Simulation summary

compound	space group	theory	result
ScNi12B6	R-3m	DFT (r2SCAN)	average QTAIM atomic volume of Sc 11.7 Å^3; average QTAIM atomic volume of Ni 10.5 Å^3; average QTAIM atomic volume of B 7.8 Å^3
Rb5AuO	C2/c	DFT (r2SCAN)	average QTAIM atomic volume of Rb 45.2 Å^3; average QTAIM atomic volume of Au 63.4 Å^3; average QTAIM atomic volume of O 23.1 Å^3
Ti3V2O9	C2/c	r2SCAN+U	average QTAIM atomic volume of Ti 6.8 Å^3; average QTAIM atomic volume of V 8.0 Å^3; average QTAIM atomic volume of O 12.1 Å^3
Sr2Au2SbP	P-6m2	r2SCAN+rVV10	average QTAIM atomic volume of Sr 18.9 Å^3; average QTAIM atomic volume of Au 28.2 Å^3; average QTAIM atomic volume of Sb 31.1 Å^3; average QTAIM atomic volume of P 27.0 Å^3
Ag2(HF)2(HF2)F2	C2/c	DFT (r2SCAN)	average QTAIM atomic volume of Ag 18.5 Å^3; average QTAIM atomic volume of H 0.9 Å^3; average QTAIM atomic volume of F 16.6 Å^3
Sr2PaN3	Fddd	DFT (r2SCAN)	average QTAIM atomic volume of Sr 17.6 Å^3; average QTAIM atomic volume of Pa 17.2 Å^3; average QTAIM atomic volume of N 17.1 Å^3
SrFeF5	P2_1/c	r2SCAN+U	average QTAIM atomic volume of Sr 16.4 Å^3; average QTAIM atomic volume of Fe 7.3 Å^3; average QTAIM atomic volume of F 14.0 Å^3
CaGe	Cmcm	DFT (r2SCAN)	average QTAIM atomic volume of Ca 15.2 Å^3; average QTAIM atomic volume of Ge 34.1 Å^3
Mg3Ti4(PO4)6	P-1	r2SCAN+U	average QTAIM atomic volume of Mg 5.1 Å^3; average QTAIM atomic volume of Ti 8.4 Å^3; average QTAIM atomic volume of P 2.7 Å^3; average QTAIM atomic volume of O 14.6 Å^3
Ba2ZnSbN	P21/m	r2SCAN+rVV10	average QTAIM atomic volume of Ba 28.5 Å^3; average QTAIM atomic volume of Zn 18.3 Å^3; average QTAIM atomic volume of Sb 46.6 Å^3; average QTAIM atomic volume of N 19.4 Å^3
V3Rh4Pt	Pmma	DFT (r2SCAN)	average QTAIM atomic volume of V 9.8 Å^3; average QTAIM atomic volume of Rh 15.9 Å^3; average QTAIM atomic volume of Pt 16.7 Å^3
CuAuTe2Se2	P2/c	DFT (r2SCAN)	average QTAIM atomic volume of Cu 14.7 Å^3; average QTAIM atomic volume of Au 23.4 Å^3; average QTAIM atomic volume of Te 29.6 Å^3; average QTAIM atomic volume of Se 25.9 Å^3
Ru2RhAl3	Cmmm	DFT (r2SCAN)	average QTAIM atomic volume of Ru 21.8 Å^3; average QTAIM atomic volume of Rh 20.9 Å^3; average QTAIM atomic volume of Al 5.0 Å^3
RaCl2	Fm-3m	r2SCAN+rVV10	average QTAIM atomic volume of Ra 30.7 Å^3; average QTAIM atomic volume of Cl 34.0 Å^3
Mg6MnRh5	Cmmm	DFT (r2SCAN)	average QTAIM atomic volume of Mg 5.3 Å^3; average QTAIM atomic volume of Mn 18.3 Å^3; average QTAIM atomic volume of Rh 26.4 Å^3
LaNi4Zn2	I4/mmm	DFT (r2SCAN)	average QTAIM atomic volume of La 18.7 Å^3; average QTAIM atomic volume of Ni 13.6 Å^3; average QTAIM atomic volume of Zn 12.9 Å^3